compound	symmetry	case	theory	magnetic moment [μB/atom]
CuPd₂Ni₃	P3̄m1	P = 3 GPa	WC	0.37
Bi₂FeF₈	C2/m	(001) in-plane biaxial strain of +1%	r2SCAN+rVV10	0.36